compound; space group; case; method; minimum optical phonon frequency ω_min at the Γ point (imaginary modes negative) [cm^-1]
HgCd4STe4; R3m; +1.6% biaxial strain in the (0001) plane; r²SCAN; 17.99